Relaxed structures from a DFT study of interstitial H in amorphous In-Hf-Zn oxide (In:Hf:Zn = 3:1:2)

They can include metastable forms and reference structures, such as a clean host or a free molecule. Learned potentials proposed many of the starting structures, and made any amorphous part.

A periodic cell (HHf10In30O85Zn20, charge +1), relaxed in r2SCAN:
146
Lattice="12.2114 0 0 0 12.2114 0 0 0 12.2114" pbc="T T T"
O 9.745 0.624 0.024
O 6.381 8.696 0.016
O 0.596 11.79 0.119
O 3.845 10.632 0.163
O 8.777 5.334 0.336
O 3.966 1.499 0.451
Zn 5.072 12.092 0.604
Zn 7.564 10.19 0.672
In 9.254 7.623 0.765
In 1.795 1.373 0.937
O 7.531 2.755 0.887
O 9.44 9.801 0.853
Zn 8.032 0.781 1.029
O 4.072 7.601 1.04
Zn 10.824 2.01 1.093
In 6.073 6.777 1.068
In 0.201 7.664 1.133
O 11.002 4.458 1.228
Zn 4.928 9.386 1.173
In 1.916 10.438 1.161
Hf 5.476 2.722 1.321
O 2.234 3.458 1.446
O 1.482 6.092 1.402
O 5.936 4.761 1.495
O 6.106 0.825 2.011
Zn 0.474 4.391 2.013
O 0.176 1.759 2.214
In 8.916 4.228 2.198
O 7.792 7.329 2.214
O 10.822 8.072 2.317
O 6.325 9.832 2.474
O 8.563 11.762 2.532
O 2.273 12.009 2.47
In 2.915 6.939 2.674
O 1.756 8.843 2.696
Zn 9.82 10.125 2.788
O 9.895 2.503 2.908
O 4.886 2.872 3.271
Zn 5.723 4.98 3.473
O 3.742 5.245 3.498
O 5.444 7.134 3.493
In 2.805 3.426 3.639
In 6.801 11.567 3.599
In 0.496 0.442 3.848
Zn 9.666 0.736 3.828
O 9.922 5.375 3.799
O 10.989 11.342 3.764
O 7.439 4.006 3.905
O 0.789 4.455 3.942
Hf 7.006 8.34 3.884
Zn 3.407 12.095 4.145
In 10.574 7.362 4.231
O 9.041 8.873 4.318
In 11.2 3.43 4.444
O 2.265 1.579 4.465
In 6.341 2.167 4.626
O 5.263 0.208 4.722
O 3.652 10.098 4.748
O 2.298 7.056 4.803
Hf 1.879 9.166 4.793
O 7.961 0.83 4.881
Zn 4.257 6.477 5.071
O 11.178 1.403 5.218
O 11.991 8.651 5.15
O 1.197 11.093 5.184
O 6.798 9.889 5.285
In 8.473 5.166 5.368
O 7.438 7.172 5.604
Zn 11.309 10.634 5.556
O 5.764 5.163 5.78
O 3.152 3.967 5.944
In 1.45 5.278 5.923
H 5.681 4.236 6.087
O 10.067 3.866 6.163
In 5.069 10.72 6.227
O 9.946 7.004 6.26
O 0.492 3.365 6.36
O 4.836 7.562 6.544
In 2.267 2.115 6.566
Hf 8.715 8.673 6.604
O 6.208 2.585 6.659
O 9.381 10.733 6.678
O 3.489 0.306 6.802
In 8.213 0.242 6.859
O 1.947 8.772 6.874
Hf 11.356 2.054 7.303
In 12.075 8.238 7.281
O 0.137 6.089 7.36
Hf 6.367 6.491 7.433
O 12.047 10.442 7.421
In 1.817 11.239 7.395
O 0.834 0.946 7.48
O 8.108 5.161 7.476
O 6.388 11.8 7.631
Zn 3.96 4.415 7.718
In 10.416 5.217 7.741
O 9.233 1.794 7.82
In 5.032 1.275 7.871
O 2.77 6.033 7.925
O 3.975 10.058 7.887
Hf 3.538 8.046 8.008
O 7.522 8.06 8.14
O 10.12 8.747 8.156
In 7.536 3.295 8.295
O 3.518 2.675 8.533
O 5.7 4.773 8.552
O 11.425 3.463 8.724
In 10.467 10.893 8.716
O 5.258 7.276 9.056
O 11.286 0.643 9.317
O 6.647 1.704 9.352
In 1.22 5.958 9.362
O 0.364 7.861 9.383
O 8.702 11.807 9.515
O 1.835 11.069 9.575
O 10.299 5.883 9.674
O 4.616 0.26 9.932
O 6.021 10.022 9.917
Hf 6.76 11.918 9.888
O 3.093 8.572 9.967
In 10.497 7.948 10.09
In 3.867 10.527 10.053
In 9.621 1.574 10.239
Zn 0.322 2.956 10.216
O 8.651 3.543 10.198
Zn 4.817 5.43 10.232
Hf 6.746 8.166 10.237
Zn 0.938 9.48 10.313
Zn 0.681 0.189 10.398
O 11.172 10.016 10.546
In 3.82 2.124 10.582
O 3.002 5.778 10.833
O 8.607 8.095 10.925
O 1.722 1.878 10.972
O 0.494 4.828 10.954
O 6.362 6.217 11.202
O 10.958 2.795 11.434
O 5.163 3.525 11.443
Hf 10.55 4.817 11.427
In 7.213 4.257 11.542
Zn 3.014 7.611 11.615
O 6.872 11.807 11.927
O 11.007 6.946 11.966
O 1.419 8.809 12.123
Zn 10.636 11.105 12.081
Zn 2.131 4.762 12.209

A periodic cell (HHf10In30O85Zn20, charge +1), relaxed in HSE06:
146
Lattice="12.2114 0 0 0 12.2114 0 0 0 12.2114" pbc="T T T"
Zn 2.138 4.773 0.006
O 6.342 8.658 0.001
O 0.84 11.868 0.083
O 3.873 10.613 0.179
O 8.787 5.306 0.344
O 3.977 1.518 0.437
Zn 5.066 12.102 0.581
Zn 7.472 10.162 0.693
In 9.249 7.623 0.773
In 1.834 1.386 0.931
O 7.521 2.767 0.887
O 9.349 9.779 0.881
Zn 8.006 0.788 1.02
In 6.072 6.753 1.045
Zn 10.843 1.972 1.08
O 4.072 7.566 1.061
In 0.206 7.69 1.15
Zn 4.906 9.345 1.194
In 1.96 10.463 1.174
Hf 5.476 2.734 1.319
O 11.039 4.537 1.259
O 1.478 6.116 1.409
O 2.247 3.467 1.467
O 5.914 4.763 1.506
O 6.096 0.831 2.006
Zn 0.508 4.403 2.041
O 0.192 1.739 2.192
In 8.921 4.237 2.204
O 7.772 7.325 2.195
O 10.822 8.081 2.32
O 6.321 9.834 2.467
O 8.552 11.783 2.534
O 2.288 12.01 2.513
In 2.907 6.932 2.689
O 1.779 8.846 2.705
Zn 9.8 10.147 2.798
O 9.911 2.525 2.879
O 4.896 2.877 3.281
Zn 5.725 4.986 3.482
O 3.732 5.247 3.507
O 5.442 7.134 3.516
In 6.787 11.574 3.585
In 2.819 3.429 3.667
In 0.509 0.448 3.833
Zn 9.666 0.756 3.816
O 9.92 5.388 3.798
O 10.987 11.359 3.764
O 7.458 4.013 3.912
Hf 7.002 8.332 3.885
O 0.781 4.442 3.977
In 10.568 7.37 4.231
Zn 3.404 12.102 4.179
O 9.038 8.866 4.322
In 11.189 3.445 4.427
O 2.255 1.599 4.486
In 6.345 2.169 4.62
O 5.272 0.203 4.729
O 2.288 7.051 4.816
Hf 1.882 9.162 4.803
O 3.647 10.09 4.772
O 7.954 0.836 4.867
Zn 4.25 6.474 5.081
O 11.199 1.44 5.183
O 11.991 8.632 5.165
O 1.188 11.087 5.178
O 6.782 9.893 5.251
In 8.495 5.17 5.372
Zn 11.322 10.619 5.539
O 7.442 7.168 5.605
O 5.759 5.151 5.781
O 3.131 3.973 5.948
In 1.437 5.277 5.95
H 5.696 4.226 6.087
O 10.098 3.88 6.16
In 5.076 10.699 6.219
O 9.942 6.98 6.251
O 0.507 3.384 6.426
In 2.256 2.118 6.579
O 6.187 2.577 6.64
O 4.842 7.543 6.558
Hf 8.73 8.644 6.611
O 9.366 10.715 6.694
In 8.203 0.218 6.823
O 3.469 0.294 6.802
O 1.953 8.786 6.892
Hf 11.348 2.067 7.274
In 12.094 8.244 7.297
O 0.136 6.098 7.391
Hf 6.373 6.47 7.43
O 12.034 10.441 7.414
In 1.791 11.249 7.383
O 0.811 0.942 7.454
O 8.108 5.127 7.461
O 6.396 11.786 7.614
Zn 3.957 4.405 7.71
In 5.027 1.249 7.844
O 9.229 1.753 7.77
In 10.421 5.203 7.769
O 2.772 6.038 7.943
O 4.023 10.038 7.889
Hf 3.557 8.052 8.017
O 7.54 8.029 8.145
O 10.139 8.732 8.15
In 7.512 3.265 8.267
O 3.536 2.651 8.511
O 5.695 4.768 8.541
O 11.35 3.429 8.741
In 10.467 10.906 8.699
O 5.272 7.267 9.06
O 11.297 0.632 9.339
O 6.611 1.675 9.302
In 1.25 6.005 9.381
O 0.359 7.881 9.405
O 1.84 11.056 9.541
O 8.72 11.804 9.56
O 10.283 5.874 9.698
O 4.615 0.241 9.946
O 6.04 10.014 9.915
Hf 6.764 11.91 9.873
O 3.109 8.574 9.977
In 3.87 10.521 10.041
O 8.584 3.474 10.145
In 10.482 7.935 10.078
In 9.652 1.606 10.213
Zn 0.306 2.984 10.211
Zn 4.834 5.429 10.236
Hf 6.753 8.156 10.233
Zn 0.921 9.508 10.343
Zn 0.738 0.219 10.396
O 11.13 10.017 10.541
In 3.841 2.123 10.561
O 3.015 5.792 10.847
O 1.752 1.96 10.938
O 0.507 4.858 10.939
O 8.612 8.1 10.938
O 6.395 6.188 11.197
O 5.184 3.517 11.428
O 10.941 2.832 11.461
In 7.239 4.234 11.524
Hf 10.609 4.863 11.486
Zn 3.01 7.626 11.634
Zn 10.304 11.043 11.936
O 6.869 11.803 11.919
O 11.01 6.99 11.978
O 1.416 8.834 12.148
O 9.722 0.635 12.207

A periodic cell (Hf10In30O85Zn20), relaxed in r2SCAN:
145
Lattice="12.2114 0 0 0 12.2114 0 0 0 12.2114" pbc="T T T"
O 9.684 0.604 0.033
O 6.315 8.618 0.035
O 0.795 11.86 0.114
O 3.847 10.596 0.205
O 8.745 5.304 0.34
O 3.96 1.495 0.445
Zn 5.036 12.081 0.63
Zn 7.439 10.119 0.717
In 9.209 7.567 0.766
In 1.818 1.366 0.949
O 7.511 2.742 0.914
O 9.312 9.743 0.892
Zn 7.985 0.759 1.064
Zn 10.814 1.979 1.103
In 6.009 6.712 1.096
O 4.018 7.556 1.066
In 0.17 7.656 1.125
O 10.983 4.452 1.234
Zn 4.88 9.322 1.225
In 1.922 10.438 1.208
Hf 5.45 2.712 1.364
O 2.2 3.445 1.447
O 1.439 6.075 1.385
O 5.947 4.724 1.597
O 6.085 0.805 2.028
Zn 0.453 4.375 2.037
O 0.161 1.742 2.221
In 8.842 4.195 2.208
O 7.755 7.284 2.22
O 10.79 8.049 2.31
O 6.3 9.824 2.494
O 2.29 11.983 2.544
O 8.544 11.761 2.578
In 2.86 6.888 2.702
O 1.723 8.806 2.716
Zn 9.782 10.113 2.807
O 9.863 2.495 2.908
O 4.843 2.815 3.309
O 3.702 5.209 3.451
O 5.398 7.171 3.504
Zn 5.636 4.973 3.63
In 6.768 11.575 3.63
In 2.767 3.402 3.683
In 0.491 0.412 3.839
O 9.89 5.344 3.782
O 10.967 11.321 3.778
Zn 9.646 0.736 3.855
Hf 7.014 8.308 3.875
O 7.367 4.003 3.994
O 0.761 4.467 3.98
In 10.571 7.327 4.228
O 9.049 8.838 4.311
Zn 3.384 12.096 4.312
In 11.193 3.426 4.438
O 2.197 1.56 4.504
In 6.274 2.175 4.71
O 5.27 0.164 4.811
Hf 1.864 9.152 4.803
O 3.651 10.049 4.767
O 7.936 0.862 4.911
O 2.341 7.051 4.854
Zn 4.292 6.69 5.143
O 11.168 1.403 5.211
O 11.983 8.6 5.162
O 1.17 11.057 5.185
O 6.864 9.864 5.282
In 8.487 5.147 5.38
O 7.431 7.14 5.585
Zn 11.304 10.598 5.557
O 3.117 3.853 5.869
O 5.503 5.311 5.885
In 1.536 5.266 6.038
O 10.067 3.825 6.168
O 9.922 6.955 6.25
In 5.097 10.442 6.27
O 0.487 3.37 6.455
In 2.234 2.091 6.635
O 4.92 7.905 6.581
Hf 8.694 8.632 6.612
O 3.404 0.267 6.745
O 9.363 10.7 6.696
O 6.099 2.509 6.751
In 8.166 0.186 6.854
O 1.927 8.799 6.888
Zn 4.6 4.01 7.16
Hf 11.33 2.033 7.293
In 12.076 8.207 7.298
O 0.102 6.06 7.399
Hf 6.332 6.436 7.392
O 12.023 10.411 7.422
In 1.807 11.187 7.421
O 0.779 0.902 7.504
O 8.087 5.118 7.455
O 6.389 11.652 7.658
O 9.199 1.723 7.829
In 10.394 5.177 7.76
O 2.728 6.138 7.839
In 4.983 1.054 7.883
Hf 3.523 8.043 8.034
O 3.88 10.123 7.953
O 7.5 8.034 8.138
O 10.111 8.705 8.152
In 7.505 3.246 8.334
O 3.629 2.625 8.453
O 5.808 4.694 8.621
In 10.456 10.865 8.712
O 11.303 3.4 8.764
O 5.221 7.182 9.034
O 11.261 0.593 9.362
O 6.683 1.585 9.365
In 1.264 5.97 9.35
O 0.337 7.854 9.416
O 1.783 11.038 9.607
O 8.712 11.701 9.62
O 10.215 5.845 9.69
O 5.972 9.95 9.948
Hf 6.761 11.834 9.925
O 4.602 0.216 9.966
O 3.099 8.537 9.998
Zn 4.766 5.377 10.139
In 10.45 7.897 10.081
In 3.813 10.505 10.12
In 9.604 1.557 10.236
Zn 0.298 2.954 10.196
O 8.624 3.499 10.222
Hf 6.695 8.093 10.242
Zn 0.682 0.207 10.427
Zn 0.874 9.48 10.361
In 3.835 2.136 10.538
O 11.097 9.973 10.579
O 2.979 5.743 10.823
O 1.742 1.938 10.921
O 0.457 4.833 10.918
O 8.559 8.063 10.927
O 6.291 6.173 11.223
Hf 10.536 4.782 11.439
O 10.952 2.758 11.458
O 5.156 3.499 11.479
In 7.177 4.237 11.537
Zn 2.983 7.573 11.637
Zn 10.256 11.018 11.947
O 10.971 6.927 11.965
O 6.839 11.754 11.964
O 1.402 8.813 12.147
Zn 2.081 4.725 12.193

A periodic cell (HHf10In30O85Zn20, charge -1), relaxed in r2SCAN:
146
Lattice="12.2114 0 0 0 12.2114 0 0 0 12.2114" pbc="T T T"
O 6.436 8.721 0.019
O 1.274 8.788 0.003
O 9.686 0.616 0.059
O 3.785 10.628 0.244
O 0.52 11.745 0.216
O 3.995 1.497 0.38
O 8.902 5.182 0.386
Zn 5.043 12.08 0.578
Zn 7.569 10.223 0.667
In 9.307 7.785 0.781
In 1.853 1.329 0.877
O 7.429 2.685 0.856
O 9.457 9.922 0.946
Zn 7.962 0.759 1.036
O 4.202 7.658 1.042
Zn 10.689 1.915 1.124
O 1.944 6.271 1.051
In 6.113 6.773 1.093
O 11.617 5.164 1.181
In 0.202 7.293 1.164
Zn 4.979 9.421 1.177
In 1.835 10.366 1.244
Hf 5.418 2.722 1.367
O 2.349 3.389 1.388
O 6.29 4.781 1.708
O 6.024 0.805 1.994
Zn 0.563 3.968 1.984
O 0.17 1.926 2.074
O 7.837 7.37 2.198
In 8.42 4.259 2.268
O 10.902 8.055 2.294
O 6.404 9.903 2.431
O 2.19 12.035 2.465
O 8.542 11.901 2.617
O 9.77 2.685 2.741
In 3.051 6.997 2.69
O 1.861 8.839 2.771
Zn 9.777 10.277 2.896
O 3.791 5.193 3.18
O 4.891 2.847 3.299
O 5.424 7.273 3.551
In 6.733 11.65 3.629
In 0.519 0.523 3.738
In 2.839 3.464 3.67
O 9.768 5.374 3.662
Zn 5.606 5.083 3.792
Zn 9.617 0.931 3.864
O 0.79 4.546 3.926
Hf 7.074 8.409 3.873
O 10.93 11.5 3.88
In 11.077 3.71 4.224
O 7.292 4.039 4.176
In 10.586 7.354 4.188
O 9.095 8.904 4.334
O 2.224 1.617 4.464
Zn 3.348 12.132 4.467
O 5.251 0.253 4.823
In 6.227 2.2 4.79
O 2.469 7.091 4.83
Hf 1.822 9.203 4.814
O 3.631 10.126 4.84
O 7.932 0.93 4.943
O 11.349 1.741 4.873
O 12.11 8.414 5.149
O 6.773 9.984 5.142
Zn 4.366 7.008 5.238
O 1.124 11.126 5.169
In 8.507 5.218 5.427
O 7.397 7.218 5.602
O 3.127 3.92 5.779
Zn 11.315 11.147 5.774
O 5.407 5.478 5.908
In 1.569 5.362 5.979
O 10.103 3.805 6.134
O 9.914 6.75 6.113
In 5.108 10.433 6.33
In 2.236 2.162 6.625
O 0.615 3.513 6.613
O 3.317 0.287 6.702
O 5.804 2.644 6.74
O 5.002 8.114 6.704
Hf 8.752 8.522 6.693
In 8.213 0.182 6.894
O 10.333 0.363 6.936
O 1.979 8.852 6.906
Hf 11.388 2.107 7.02
O 8.954 10.448 7.107
Zn 4.459 4.158 7.182
In 12.171 8.206 7.284
O 0.118 6.035 7.417
Hf 6.326 6.477 7.442
O 0.759 0.94 7.475
H 8.383 2.037 7.508
O 8.04 5.142 7.48
O 11.995 10.387 7.462
In 1.787 11.195 7.478
O 6.311 11.771 7.644
O 2.802 6.208 7.749
In 4.85 1.097 7.847
In 10.394 5.123 7.806
O 10.231 8.394 8.025
O 3.841 10.192 8.023
Hf 3.536 8.107 8.135
O 7.564 7.962 8.233
In 7.263 3.276 8.323
O 3.494 2.681 8.46
O 5.718 4.766 8.622
O 10.958 3.112 8.744
In 10.449 11.138 8.688
O 5.242 7.237 9.088
In 1.342 5.944 9.283
O 8.603 0.005 9.389
O 6.247 1.745 9.446
O 0.416 7.831 9.41
O 10.278 5.8 9.738
O 1.756 10.977 9.662
O 11.307 0.598 9.774
O 6.026 10.022 9.911
Hf 6.662 11.969 9.867
O 4.489 0.176 9.99
In 10.463 7.931 10.003
Zn 0.157 2.821 10.146
O 8.418 3.394 10.12
O 3.135 8.506 10.106
Zn 4.813 5.442 10.22
In 3.792 10.472 10.201
Hf 6.745 8.167 10.251
In 9.646 1.707 10.364
Zn 0.798 9.44 10.427
O 11.015 10.02 10.444
Zn 0.781 0.153 10.528
In 3.917 2.193 10.51
O 0.541 4.699 10.748
O 3 5.723 10.725
O 8.614 8.141 10.939
O 1.734 1.9 10.954
O 6.397 6.209 11.245
O 5.114 3.645 11.572
In 7.238 4.26 11.551
Hf 10.721 4.982 11.579
O 10.896 2.958 11.653
Zn 2.877 7.494 11.767
O 10.973 7.122 11.881
O 6.855 11.812 11.898
Zn 10.676 11.133 12.038
Zn 2.134 4.663 12.11

A periodic cell (HHf10In30O85Zn20, charge -1), relaxed in HSE06:
146
Lattice="12.2114 0 0 0 12.2114 0 0 0 12.2114" pbc="T T T"
O 6.43 8.71 0.008
O 1.273 8.786 0.016
O 9.682 0.629 0.053
O 3.784 10.615 0.247
O 0.517 11.727 0.205
O 3.985 1.502 0.373
O 8.907 5.134 0.388
Zn 5.034 12.083 0.55
Zn 7.558 10.217 0.664
In 9.322 7.82 0.789
In 1.851 1.341 0.878
O 7.416 2.69 0.872
Zn 7.953 0.762 1.025
O 4.22 7.626 1.049
O 9.456 9.936 0.961
Zn 10.691 1.933 1.112
O 11.646 5.151 1.149
O 1.943 6.282 1.075
In 6.134 6.767 1.069
In 0.196 7.275 1.136
Zn 4.972 9.398 1.173
In 1.836 10.373 1.244
Hf 5.41 2.717 1.366
O 2.36 3.394 1.398
O 6.286 4.79 1.714
O 5.998 0.809 1.983
Zn 0.579 3.972 2.009
O 0.171 1.931 2.063
O 7.836 7.387 2.175
In 8.419 4.253 2.273
O 10.921 8.018 2.289
O 6.397 9.907 2.423
O 2.155 12.052 2.442
O 8.508 11.915 2.623
O 9.775 2.693 2.743
In 3.056 7.005 2.695
O 1.92 8.867 2.782
Zn 9.751 10.318 2.911
O 3.766 5.212 3.241
O 4.905 2.872 3.305
O 5.427 7.279 3.558
In 6.701 11.655 3.617
In 0.524 0.54 3.731
In 2.85 3.463 3.692
O 9.768 5.375 3.665
Zn 5.612 5.079 3.767
Zn 9.603 0.943 3.868
O 0.777 4.524 3.948
Hf 7.071 8.413 3.864
O 10.926 11.536 3.875
In 11.064 3.714 4.228
O 7.309 4.042 4.176
In 10.585 7.367 4.187
O 9.093 8.908 4.321
O 2.225 1.625 4.475
Zn 3.344 12.144 4.535
O 5.254 0.281 4.811
In 6.24 2.206 4.787
O 2.459 7.098 4.842
Hf 1.824 9.205 4.822
O 11.365 1.759 4.877
O 3.626 10.144 4.88
O 7.925 0.929 4.952
O 6.755 9.99 5.12
Zn 4.361 6.984 5.235
O 12.114 8.41 5.152
O 1.119 11.131 5.158
In 8.514 5.223 5.426
O 7.402 7.227 5.602
O 3.11 3.918 5.799
Zn 11.327 11.176 5.774
O 5.414 5.473 5.909
In 1.564 5.359 5.995
O 10.116 3.819 6.137
O 9.911 6.752 6.097
In 5.119 10.393 6.343
In 2.229 2.163 6.645
O 3.303 0.295 6.723
O 5.805 2.633 6.729
O 0.625 3.519 6.659
O 4.997 8.101 6.706
Hf 8.762 8.512 6.697
In 8.211 0.167 6.887
O 10.322 0.371 6.937
O 1.974 8.87 6.922
Hf 11.388 2.113 7.014
O 8.958 10.441 7.109
Zn 4.476 4.139 7.167
In 12.176 8.214 7.286
O 0.117 6.046 7.414
Hf 6.331 6.471 7.436
O 0.752 0.933 7.463
H 8.366 2.029 7.494
O 8.039 5.131 7.466
O 11.99 10.391 7.461
In 1.78 11.193 7.482
O 6.309 11.759 7.631
In 4.862 1.088 7.83
In 10.409 5.122 7.805
O 2.784 6.224 7.764
O 10.24 8.374 8.02
O 3.853 10.188 8.027
Hf 3.539 8.11 8.142
O 7.574 7.949 8.233
In 7.26 3.27 8.318
O 3.505 2.648 8.468
O 5.72 4.761 8.612
O 10.949 3.108 8.738
In 10.454 11.149 8.684
O 5.251 7.234 9.086
In 1.339 5.961 9.288
O 8.608 0.003 9.386
O 6.242 1.723 9.413
O 0.411 7.833 9.414
O 10.275 5.799 9.729
O 1.762 10.972 9.656
O 11.306 0.595 9.776
O 6.04 10.013 9.904
Hf 6.666 11.958 9.855
O 4.504 0.16 10.014
In 10.452 7.929 9.997
Zn 0.156 2.824 10.147
O 8.391 3.358 10.117
O 3.149 8.51 10.112
Zn 4.817 5.442 10.215
Hf 6.754 8.161 10.247
In 3.793 10.47 10.197
In 9.648 1.701 10.355
Zn 0.786 9.443 10.436
O 11.003 10.018 10.43
Zn 0.786 0.151 10.529
In 3.924 2.171 10.506
O 0.542 4.706 10.729
O 3 5.731 10.73
O 8.618 8.147 10.949
O 1.739 1.896 10.96
O 6.415 6.189 11.239
O 10.892 2.961 11.631
O 5.13 3.62 11.559
In 7.245 4.239 11.552
Hf 10.719 4.982 11.573
Zn 2.887 7.499 11.776
O 10.953 7.121 11.877
O 6.856 11.809 11.891
Zn 10.681 11.141 12.033
Zn 2.125 4.679 12.117

A periodic cell (HHf10In30O85Zn20, charge +1), relaxed in r2SCAN:
146
Lattice="12.2114 0 0 0 12.2114 0 0 0 12.2114" pbc="T T T"
O 1.298 8.727 0.018
O 3.766 10.613 0.22
O 0.48 11.758 0.157
O 3.935 1.474 0.39
O 8.846 5.15 0.392
Zn 7.548 10.187 0.614
Zn 5.012 12.072 0.58
In 9.294 7.743 0.785
In 1.782 1.28 0.891
O 7.419 2.698 0.857
O 9.417 9.879 0.923
Zn 7.959 0.754 0.993
In 6.138 6.708 0.993
O 4.228 7.607 0.998
Zn 10.674 1.891 1.087
In 0.189 7.218 1.135
Zn 4.97 9.398 1.119
O 11.556 5.119 1.17
O 1.952 6.22 1.159
In 1.799 10.353 1.228
Hf 5.397 2.694 1.345
O 2.322 3.358 1.432
O 6.139 4.762 1.762
O 6.013 0.805 1.99
Zn 0.503 3.95 1.995
O 0.124 1.893 2.136
O 7.797 7.308 2.186
In 8.429 4.222 2.271
O 10.915 8.031 2.271
O 6.362 9.86 2.453
O 2.123 12.003 2.462
O 8.529 11.894 2.581
In 3.098 7.081 2.667
O 9.777 2.647 2.752
O 1.889 8.846 2.789
Zn 9.745 10.252 2.833
O 4.825 2.843 3.288
O 3.665 5.165 3.409
O 5.335 7.24 3.549
In 2.746 3.255 3.645
In 6.728 11.617 3.61
O 9.816 5.364 3.694
In 0.447 0.456 3.809
Zn 5.668 5.099 3.785
Hf 7.041 8.369 3.824
O 10.944 11.403 3.819
Zn 9.585 0.871 3.859
O 0.791 4.398 3.952
O 7.315 4.025 4.168
In 10.579 7.363 4.165
O 9.058 8.878 4.236
In 11.078 3.584 4.286
H 3.401 5.391 4.315
O 2.149 1.5 4.534
Zn 3.31 12.046 4.515
In 6.2 2.165 4.731
O 5.229 0.189 4.801
O 2.467 7.016 4.816
Hf 1.865 9.158 4.835
O 7.892 0.892 4.924
O 3.686 10.021 4.853
O 11.146 1.581 5.054
O 1.206 11.068 5.149
O 12.004 8.6 5.151
O 6.887 9.892 5.247
Zn 4.378 7.138 5.284
In 8.556 5.248 5.41
O 7.4 7.184 5.554
Zn 11.318 10.6 5.556
O 3.106 3.856 5.773
O 5.354 5.5 5.886
O 10.148 3.916 6.149
In 1.526 5.271 6.056
O 9.903 6.971 6.164
In 5.13 10.373 6.348
O 0.537 3.437 6.613
Hf 8.698 8.649 6.576
O 9.384 10.69 6.643
O 3.333 0.305 6.75
In 2.183 2.114 6.676
O 5.961 2.586 6.726
O 5.023 8.131 6.749
In 8.156 0.141 6.859
O 1.95 8.734 6.894
Zn 4.516 4.093 7.149
Hf 11.282 2.101 7.188
In 12.095 8.201 7.298
O 0.648 0.864 7.373
O 0.088 6.061 7.404
Hf 6.351 6.448 7.42
O 12.03 10.396 7.41
O 8.082 5.142 7.454
In 1.779 11.195 7.468
O 6.328 11.66 7.613
O 9.173 1.762 7.675
In 10.41 5.137 7.847
O 2.776 6.157 7.786
In 4.922 1.08 7.863
O 3.773 10.172 8.003
O 7.533 8.042 8.137
Hf 3.514 8.077 8.146
O 10.121 8.696 8.091
In 7.451 3.217 8.232
O 3.543 2.658 8.456
O 5.79 4.704 8.574
In 10.453 10.884 8.703
O 11.185 3.3 8.817
O 5.242 7.178 9.067
O 6.556 1.596 9.279
In 1.334 5.967 9.326
O 11.238 0.584 9.407
O 0.361 7.832 9.397
O 8.639 11.777 9.404
O 10.215 5.84 9.744
O 1.73 11.012 9.666
O 5.945 9.966 9.901
Hf 6.721 11.859 9.865
O 4.548 0.221 9.959
In 10.438 7.934 10.019
O 8.519 3.401 10.075
Zn 4.818 5.376 10.142
O 3.094 8.513 10.09
In 9.636 1.629 10.206
Zn 0.23 2.935 10.237
Hf 6.734 8.14 10.212
In 3.764 10.513 10.171
Zn 0.62 0.158 10.445
Zn 0.848 9.414 10.44
In 3.809 2.157 10.528
O 11.092 9.988 10.524
O 3.033 5.698 10.757
O 0.54 4.804 10.851
O 8.587 8.143 10.931
O 1.678 1.867 10.954
O 6.418 6.142 11.181
O 5.142 3.544 11.515
In 7.245 4.182 11.469
O 10.896 2.907 11.609
Hf 10.662 4.939 11.56
Zn 2.899 7.479 11.748
O 10.938 7.08 11.88
O 6.827 11.781 11.909
Zn 10.639 11.095 12.068
O 9.671 0.601 12.173
Zn 2.152 4.677 12.167
O 6.425 8.68 12.204
